DFT results

PET-OMAD-S (machine-learned potential) run on hexagonal intermetallic TaRu5 (P-62m) (remark: without LO-TO splitting) finished: highest phonon wavenumber at q = 0 (without LO–TO splitting) = 223 cm⁻¹